* In3BNP3 (space group Cm): LAK computed band gap 0.0 eV